Computed values

SevenNet-0 (machine-learned potential) gives P substituting for O in IrO2 in P42/mnm (1 in 16) a substitution energy E_sub of 3.40 eV. DFT-PBE predicts that W substituting for Mo (site 2 of 2) in VMoN2 in P-3m1 (1 in 8) has a substitution energy E_sub of 0.24 eV. MACE-MPA-0 (machine-learned potential) gives O(N) (next to 1 Ga and 5 Sc) in Sc3InGa2N6 in #8 (sublattice concentration 1/12) a substitution energy E_sub of -2.95 eV. DFT (LDA) gives Pb substituting for Ga in CdZnGa4O8 in F-43m (1 in 8) (remark: doubtful: it includes the strain energy of another functional's geometry) a substitution energy E_sub of 3.76 eV. MACE-MPA-0 (machine-learned potential) predicts that La substituting for Hf (8-fold site) in Hf3TiO8 in Fmm2 (1 in 6) has a substitution energy E_sub of 2.31 eV. PBE+D3(BJ) gives O(N) (site 1 of 8) in Ge2SiN4 in #6 (sublattice concentration 1/16) (remark: doubtful: it includes the strain energy of another functional's geometry) a substitution energy E_sub of -0.43 eV. MACE-MPA-0 (machine-learned potential) predicts that Ga substituting for Ge in GeSi7 in Amm2 (1 in 4) has a substitution energy E_sub of 0.31 eV. PET-OMat-S (machine-learned potential) gives In(Ge) in ordered W0.5Mo0.5Ge0.5Si1.5 in #99 (sublattice concentration 1/4) a substitution energy E_sub of 1.47 eV. PBE+D3(BJ) gives Au(Zn) in BeZnO2 in #122 (sublattice concentration 1/10) (remark: doubtful: it includes the strain energy of another functional's geometry) a substitution energy E_sub of 4.71 eV. DFT-PBEsol gives Ge(Si) (next to 2 Mo, 4 Pt and 2 Si) in MoPt2Si3 in #26 (sublattice concentration 1/12) a substitution energy E_sub of 0.60 eV. DFT (LDA) predicts that Ga(W) in NbWSe4 in #187 (sublattice concentration 1/4) (remark: doubtful: it includes the strain energy of another functional's geometry) has a substitution energy E_sub of 3.16 eV. optB88-vdW gives Sn(Mo) (next to 2 Mo, 2 S, 3 Se and 1 Te) in a sheet of ordered MoSeTe0.5S0.5 (sublattice concentration 1/12) (remark: doubtful: it includes the strain energy of another functional's geometry) a substitution energy E_sub of 1.75 eV. r2SCAN+rVV10 gives F substituting for O (site 5 of 6) in CaFe2Si4O12 in C2 (1 in 24) (remark: not the ground state; doubtful: it includes the strain energy of another functional's geometry) a substitution energy E_sub of -0.16 eV. PET-OMat-S (machine-learned potential) predicts that Sb substituting for Te in a sheet of TiSeTe (1 in 12) has a substitution energy E_sub of 0.95 eV. PET-OMat-S (machine-learned potential) predicts that Cu(Mg) (next to 1 S and 3 Se) in Mg3SSe2 in #44 (sublattice concentration 1/15) has a substitution energy E_sub of 2.75 eV. revPBE predicts that Sb(Ge) in ordered Si0.5Ge0.5 in #166 (sublattice concentration 1/14) (remark: doubtful: it includes the strain energy of another functional's geometry) has a substitution energy E_sub of 1.02 eV. PET-OMat-S (machine-learned potential) gives P(Si) in Li2MgSi in #215 (sublattice concentration 1/8) a substitution energy E_sub of -0.74 eV. r2SCAN+rVV10 predicts that I(Te) (site 4 of 4) in ordered Sn0.2Ge0.8Se0.2Te0.8 in #8 (sublattice concentration 1/12) has a substitution energy E_sub of 0.52 eV. PET-OMat-S (machine-learned potential) gives In substituting for Sn in AgCu2Sn in P-6m2 (1 in 8) a substitution energy E_sub of 0.09 eV. MACE-MPA-0 (machine-learned potential) gives Cd(Al) in Ge2SbAlTe5 in #156 (sublattice concentration 1/4) (remark: doubtful: it includes the strain energy of another functional's geometry) a substitution energy E_sub of 0.32 eV. DFT-PBEsol gives Te substituting for As in Tl3AsS3 in R3m (1 in 4) (remark: doubtful) a substitution energy E_sub of 1.22 eV. SevenNet-l3i5 (machine-learned potential) predicts that Mn(Sn) (site 3 of 4) in ordered Sn0.5Ge0.5 in #156 (sublattice concentration 1/16) has a substitution energy E_sub of 1.16 eV. DFT-r2SCAN gives Pd(Li) in LiNbO3-type lithium tantalate (sublattice concentration 1/8) a substitution energy E_sub of 5.63 eV. MACE-MPA-0 (machine-learned potential) predicts that C(N) in wurtzite aluminum nitride (sublattice concentration 1/18) has a substitution energy E_sub of 3.54 eV.